Q: What does HSE give for silver(II) oxide in P4_2/mmc, #131 (r2SCAN-optimized geometry)?
A: The product of bulk resistivity and electron mean free path for current along a, with constant mean free path is 24.0 ×10⁻¹⁶ Ω m², the resistivity–mean free path product for transport along c, constant-λ approximation is 14.5 ×10⁻¹⁶ Ω m² and the product of bulk resistivity and electron mean free path ρ0λ (constant λ, conductivity averaged over directions) is 19.7 ×10⁻¹⁶ Ω m².

Task: estimate the r²SCAN result for HfSb in P2_13, #198 (r2SCAN-optimized geometry).
Answer: ρ₀λ product (constant mean free path approximation) 18.1 ×10⁻¹⁶ Ω m²

Task: estimate the LAK result for BaPd2As2 in I4/mmm, #139 (r2SCAN-optimized geometry).
Answer: product of bulk resistivity and electron mean free path for current along a, with constant mean free path 14.5 ×10⁻¹⁶ Ω m², resistivity–mean free path product for transport along c, constant-λ approximation 46.9 ×10⁻¹⁶ Ω m² and product of bulk resistivity and electron mean free path ρ0λ (constant λ, conductivity averaged over directions) 18.8 ×10⁻¹⁶ Ω m²

Q: What does GGA-PBEsol give for MgOs3B4 in Cmcm, #63 (at the r2SCAN equilibrium geometry, lattice constants ordered a < c < b)?
A: The product of bulk resistivity and electron mean free path for current along a, with constant mean free path is 16.0 ×10⁻¹⁶ Ω m², the (ρ₀λ)_b, constant mean free path is 47.0 ×10⁻¹⁶ Ω m², the resistivity–mean free path product for transport along c, constant-λ approximation is 10.7 ×10⁻¹⁶ Ω m² and the product of bulk resistivity and electron mean free path ρ0λ (constant λ, conductivity averaged over directions) is 16.9 ×10⁻¹⁶ Ω m².

Q: What does LAK give for K3Au5Tl in Imma, #74 (at the r2SCAN equilibrium geometry, lattice constants ordered a < c < b)?
A: The product of bulk resistivity and electron mean free path for current along a, with constant mean free path is 26.2 ×10⁻¹⁶ Ω m², the (ρ₀λ)_b, constant mean free path is 50.0 ×10⁻¹⁶ Ω m², the resistivity–mean free path product for transport along c, constant-λ approximation is 49.3 ×10⁻¹⁶ Ω m² and the product of bulk resistivity and electron mean free path ρ0λ (constant λ, conductivity averaged over directions) is 38.3 ×10⁻¹⁶ Ω m².

Q: What does HSE give for MgAg2In in Fm-3m, #225 (r2SCAN-optimized geometry) (remark: the lattice has imaginary phonons at 295 K in one or more functionals)?
A: The ρ₀λ product (constant mean free path approximation) is 12.2 ×10⁻¹⁶ Ω m².

Task: estimate the GGA-PBEsol result for beta-W-type Nb3In (r2SCAN-optimized geometry) (remark: the lattice has imaginary phonons at 295 K in one or more functionals).
Answer: ρ₀λ product (constant mean free path approximation) 8.40 ×10⁻¹⁶ Ω m²

Q: What does r2SCAN + spin-orbit coupling give for LiMgPdSb in F-43m, #216 (r2SCAN-optimized geometry) (remark: the lattice has imaginary phonons at 295 K in one or more functionals)?
A: The ρ₀λ product (constant mean free path approximation) is 70.9 ×10⁻¹⁶ Ω m².